First-principles data

We ran r2SCAN+rVV10 on the (110) surface of C20H12FeN8Pd [P-1] (ending in N (out of C2HN) over H, H, C2H (out of C2HN) and C) and found that its γ_surf is 0.4 J/m2. When the (0001) face of SrNi(SeO₄)₂ [R-3, #148] (top layer half a plane of Sr, then O) is calculated with r2SCAN+U, the γ_surf is 0.5 J/m2.